Simulation summary

| Formula | Space group | System | Functional | Remark | Result |
|---|---|---|---|---|---|
| clean W(110) | - | full inhibitor layer of isopropanol (bound by iPrOH → C3H7O* + ½ H2), 1.48 nm² cell, 4.0 molecules per nm² | r2SCAN+rVV10 | this method missed its lab check on layers' densities and losses | mean reaction energy per molecule -1.71 eV; reaction energy of putting back the most weakly held molecule -1.18 eV |
| methylated a-SiO2 (SiOCH model) with 2.8 Si-CH3 and 1.4 OH per nm² | - | reaction O-H* + Ru(PhEt)(Et-chd) → O-Ru(Et-chd)(PhEt·H)* (Ru(PhEt)(Et-chd) = (1-ethyl-1,4-cyclohexadiene)(ethylbenzene)ruthenium), 1.45 nm² cell | optB88-vdW//r2SCAN+rVV10 | r2SCAN+rVV10 missed its lab check on barriers; a lower path may exist; one patch of a glass that a learned potential made; the slab may have a lower form | activation barrier (from the adsorbed state) 1.33 eV; transition-state energy (relative to the separated reactants) 0.19 eV |
| EtCOOH adsorbed on bare anatase TiO2(101) | - | coverage 0.86 per nm², intact | HSE06-D3//r2SCAN+rVV10 | - | adsorption energy (negative if bound) -1.43 eV |
| beta-silicon nitride | - | (C(Si)–H(i)) defect complex, charge -1, atom: N with 2 Si at 1.62 Å, 1.8 Å from the defect | PBEsol ΔSCF on r2SCAN geometries | such values missed their lab check | core-level N 1s binding-energy shift (relative to the same site in the perfect crystal) -2.98 eV; core-level N 1s binding-energy shift (relative to the mean over N's sites in the perfect crystal) -3.27 eV |
| reaction NbH3(cyclo[CCHCHCHCH])(Cp)* → NbH3(Cp)* + cyclo[CCHCHCHCH]* on Si-terminated NbSi2(10-12) | - | - | RPBE//rev-vdW-DF2 | this method puts whole depositions too far uphill; the surface itself rearranges | reaction energy (each species adsorbed separately) -0.93 eV |
| Σ41 (910)[001] symmetric tilt grain boundary in bcc Ta | - | - | DFT (r2SCAN) | a lower structure may exist | radius of the largest interstitial hole, to the nearest nucleus 2.42 Å |
| H⁺ bound to O at the 180° (010) domain wall in orthorhombic Pca2_1 HfO2 | - | with the tetragonal pattern kept and the polar layers in register, charge +1, defect at (0.25, 0.75, 0.25) of the non-polar parent's cell, 3-fold O site, one defect per 53 Å² of wall | LDA on r2SCAN+rVV10 geometries | not checked against measurements; the proton changes its anion as the wall passes; uncorrected for its images' field, which can attract the wall | size of its energy difference between the two domains 0.008 eV |
| a free-standing (001) film of 6 cation layers cut from monoclinic (P21/c) HfO2 | - | with 2 H2O taken up on each face per 26 Å² cell | r2SCAN+rVV10 | this method missed its lab check | surface energy (mean of both faces, relative to the crystal and free H2O at 0 K) -0.04 J/m²; energy change from the bare film (per H2O taken up, negative if favorable) -1.702 eV |
| gas-phase ion-pair process e⁻ + GeH(GeH3) → GeH⁺ + GeH3⁻ + e⁻ | - | - | r2SCAN-D4//ωB97X-D3(BJ) | not checked against measurements | thermochemical threshold energy at 0 K 8.69 eV |
| glassy InGaZnO4 | - | O atom (bonded to 2 In, 1 Ga and 1 Zn; 2.46 Å from the defect) at an O vacancy holding one H (charge -1; as H on metal; the missing O was bonded to 3 In and 1 Ga; nearest metals Ga at 2.0 Å, Ga at 2.2 Å, In at 2.3 Å, In at 2.3 Å and In at 2.9 Å) | DFT (r2SCAN) | not checked against measurements; a learned potential made the glass; metals trap two of the electrons, and in HSE06 such forms are almost never as stable as charge +1; includes a lasting rearrangement of the glass; without the cell's charged background, about 0.2 eV higher per unit of positive charge; with the core hole its sign may differ | initial-state O 1s binding-energy shift (relative to its element's mean in the defect-free film) 0.74 eV; initial-state O 1s binding-energy shift (relative to the same atom without the defect) 0.53 eV |
| cubic C (carbon) | Fd-3m, No. 227 | (C(i)–C(i)) defect complex, in its lowest form at each charge | hybrid DFT (HSE06) | - | relaxation volume (charge +1, Fermi level at the valence band top) 18.6 Å³; relaxation volume (charge +1, Fermi level at the conduction band bottom) 19.4 Å³; slope of the formation energy with tensile biaxial strain in the (001) plane (charge +1, Fermi level at the valence band top, minimum over orientations) -1018 meV/%; slope of the formation energy with tensile biaxial strain in the (001) plane (charge +1, Fermi level at the valence band top, maximum over orientations) -842 meV/%; slope of the formation energy with tensile strain under uniaxial stress along [110] (charge +1, Fermi level at the valence band top, minimum over orientations) -857 meV/%; slope of the formation energy with tensile strain under uniaxial stress along [110] (charge +1, Fermi level at the valence band top, maximum over orientations) -110 meV/% |
| bare (100) face of TiN | - | reaction [C4H9S]* + MoCl5 → Cl* + [C4H9S]MoCl4* at a full inhibitor layer of butanethiol (bound by BuSH → C4H9S* + ½ H2; 5.6 per nm²), 1.78 nm² cell | rev-vdW-DF2//r2SCAN+rVV10 | not checked against measurements; in the adsorbed product the ligand only bridges to the surface; other bonds change too; the reference layer relaxed to a lower form | reaction energy (from the separated reactants to the adsorbed products) 0.86 eV |
| zinc-blende gallium phosphide | F-43m, No. 216 | Cl(P), in its lowest form at each charge | DD-r2SCAN | not checked against measurements | isotropic principal value of the elastic dipole (positive if it expands the crystal) (charge +2, Fermi level at the valence band top) 7.1 eV |
| polar o-Hf0.5Zr0.5O2 with 6.25% of the cations replaced by Ni and 3.12% of the O sites left vacant as compensation | - | stress-free, one quasi-random Hf15Zr15Ni2O62 cell, uniform polarization reversal with oxygen crossing the cation planes, through Pbcm | DFT (r2SCAN) | the same calculation in r2SCAN+rVV10 missed its lab check; real films switch at far lower fields | intrinsic coercive field from the path's steepest slope (forward) 26.1 MV/cm; intrinsic coercive field from the path's steepest slope (backward) 16.2 MV/cm |
| S substituting for Rh at the Σ3 (112)[1-10] symmetric tilt grain boundary in CsCl-type RhAl | - | most stable site, one solute atom per 0.87 nm² | DFT (r2SCAN) | - | shortest S-Rh distance from the solute 2.31 Å; shortest S-Al distance from the solute 2.39 Å; Bader charge of the S solute -1.39 e; Voronoi volume of the S solute 14.3 Å³ |
| a shorted capacitor of polar (Pca21) HfO2 (111) between W-ended WN(0001) electrodes | - | 6 cation planes thick, NiAs-type WN strained to fit the film, abrupt single-domain model, polarization counted from cubic fluorite | RPBE on r2SCAN+rVV10 geometries | the same calculation in HSE06 missed its lab check; the electrode is strained by up to 5.0% | electron barrier (interface that the polarization points away from) 1.52 eV; electron barrier (interface that the polarization points toward) 2.19 eV; hole barrier (interface that the polarization points away from) 3.02 eV; hole barrier (interface that the polarization points toward) 2.35 eV |
| atomic Cl adsorbed on Si-terminated C54-TiSi2(111) precovered with 4.4 CH3CH(CH3)O per nm² | - | 1.36 nm² cell | r2SCAN+rVV10//rev-vdW-DF2 | the same calculation in rev-vdW-DF2 missed its lab check on clean surfaces; the surface itself rearranges; the layer has a lower arrangement that the search missed; the search may have missed a lower arrangement of the layer | adsorption energy (negative if bound) -3.28 eV; change in adsorption energy from the clean surface (positive if weaker) 0.04 eV |
| SiHCH3 adsorbed on Ni-terminated δ-Ni2Si(100) (axes b < a < c) | - | - | optB88-vdW//rev-vdW-DF2 | the same calculation in rev-vdW-DF2 missed its lab check | formation energy (against CH4(g), SiH4(g) and H2(g)) -0.92 eV |
| clean Ru(0001) | - | reaction Ta(NtBu)(NMe2)3 → C10H26N4Ta* + H* (by C-H scission; Ta(NtBu)(NMe2)3 = (tert-butylimido)tris(dimethylamido)tantalum) at a full inhibitor layer of (dimethylamino)trimethylsilane (bound by SiMe3(NMe2) → SiC5H14N* + ½ H2; 1.9 per nm²), 1.57 nm² cell, gas at 10 Pa | transition-state theory on r2SCAN+rVV10 | not checked against measurements; an unconfirmed saddle; assumes that the H is carried off; the inhibitors move aside, over an unknown barrier; with estimated vibrations | log10 of the net rate per site in s⁻¹, ignoring competing reactions (150 °C) -12.9; log10 of the net rate per site in s⁻¹, ignoring competing reactions (250 °C) -11.8; log10 of the net rate per site in s⁻¹, ignoring competing reactions (350 °C) -11.0 |
| gas-phase reaction SiH3F → SiH2 + HF | - | - | PBE0-D3(BJ) | - | magnitude of the transition state's imaginary frequency 1209 cm-1; Si-H distance in the transition state (breaking bond) 1.679 Å; Si-F distance in the transition state (breaking bond) 1.964 Å; F-H distance in the transition state (forming bond) 1.135 Å |
| gaseous ZnMeCl | - | name: chloro(methyl)zinc | ωB97M-V//ωB97X-D3(BJ) | - | Zn 4s share of the extra electron's orbital in the relaxed anion 47 %; C 2p share of the extra electron's orbital in the relaxed anion 13 %; Cl 3p share of the extra electron's orbital in the relaxed anion 7 %; C 2s share of the extra electron's orbital in the relaxed anion 5 %; share of the extra electron's orbital in the relaxed anion that lies outside the free atoms' occupied shells 27 %; root-mean-square radius of the extra electron's orbital in the relaxed anion 2.3 Å |
| thermal ALD growth of Ir on Ir(111) with the (η⁵-C5H5)Ir(CO)2 half-cycle followed by the O3 half-cycle | - | doses: 10 Pa for 2 s then 100 Pa for 10 s, with 5 s purges | a mean-field microkinetic model on RPBE//rev-vdW-DF2 (worse than guessing on published processes) | this model missed its lab check; the precursor already loosens a ligand as it lands; the model has no sink for the precursor's carbon, so any that stays limits growth; saturation is unsure, as dense layers rebuild the surface; etching, with solid C favoured; that may be false, as this functional puts deposition too far uphill; etching may be this functional's error | net Ir growth per cycle (200 °C) -5.8e+06 atoms/nm²; net Ir growth per cycle (300 °C) -5.3e+06 atoms/nm² |
| the aqueous cleavage of the Si-O bond of Si(OH)3-OTi(OH)3 (a cluster model of a silicate of Ti) by acid hydrolysis with H3O⁺ | - | 3 further explicit waters, etchant at 1 mol/L, associative path | PBE0-D3(BJ)/SMD//B3LYP-D4 | this method missed its lab check; the metal has fewer neighbors than in many solids, so may react far more easily than its film; the metal may hold too few waters; forms with a further bridge, which can be much lower, were left out | Gibbs energy barrier at 25 °C (largest rise from the reactants or any minimum reached first) 72.3 kJ/mol; log10 of the Eyring rate per bond in s⁻¹ (25 °C, 1 mol/L of etchant) 0.1 |
| amorphous gallium zinc oxide with an atomic Ga:Zn ratio of 1:1 | - | O atom (bonded to 1 Ga and 2 Zn at 1.77 to 2.06 Å), defect-free, quenched sample 2 | LAK on r2SCAN geometries | such values missed their lab check; a learned potential made the glass | quadrupole coupling C_Q of ¹⁷O -4.19 MHz |
| gaseous ZnMePh | - | name: methyl(phenyl)zinc | ωB97X-D3(BJ) | - | zero-point energy 3.445 eV |
| gaseous Zr(OMe)4(NMe3) | - | - | PBE0-D3(BJ) | - | dipole moment 1.32 D; HOMO energy -7.12 eV; calculated HOMO-LUMO gap 6.85 eV; zero-point energy 755.3 kJ/mol; standard entropy at 298 K 673 J/(mol K); harmonic wavenumber of the strongest infrared band 1193 cm-1 |
| fluorinated β-Ga2O3(010), θ(F) = 11.6 nm⁻² | - | ligand transfer F* + BBr3 → Br* + BFBr2, which hands Br to a top Ga atom (originally bonded to 3 F and 2 O), 1.37 nm² cell | r2SCAN+rVV10 | the ligand ends on another atom; the surface is metastable, as it has a lower form | Br-Ga distance in the product between the atoms that were meant to bond 3.62 Å |
| periclase (magnesium oxide) | - | B(Mg) | DD-RSH-CAM | this method missed its lab check | highest stable charge 1 e; lowest stable charge -1 e |
| Ga dangling bond (backed by three N) with added F near the interface of SiO2 on the polar faces of GaN | - | 0.6 Å into the GaN from interface 1, the Ga face, (0001), of GaN against SiO2 | DFT (r2SCAN) | one site in one model; the site was built around H, so may be tight; a lower structure may be missing; not checked against measurements | binding energy (positive if bound) relative to a free F atom (charge 0 before and after) 5.48 eV; binding energy (positive if bound) relative to a free F atom (Fermi level at the VBM of GaN) 3.24 eV; binding energy (positive if bound) relative to a free F atom (Fermi level at mid-gap of GaN) 4.43 eV; binding energy (positive if bound) relative to a free F atom (Fermi level at the CBM of GaN) 5.48 eV |
| gas-phase dissociative ionization e⁻ + TeCl(SMe) → TeCl + SMe⁺ + 2 e⁻ | - | - | ωB97M-V//ωB97X-D3(BJ) | not checked against measurements | thermochemical threshold energy at 0 K 11.35 eV |
| [B(C2H4NO2)(OH)2](aq) | - | tetrahedral, singlet, ligand bound by 1 amine N and 1 carboxyl O; ligand, in any protonation state: glycinate | B3LYP-D4/C-PCM with no outer waters | - | O-H bond length of the most positive H 0.967 Å; zero-point energy 274.9 kJ/mol; coordination number of B 4 |
| Mo | Im-3m | off-center H on Mo's site | r2SCAN + defect scattering theory | - | residual resistivity in the dilute limit 5.68 μΩ cm per at.% |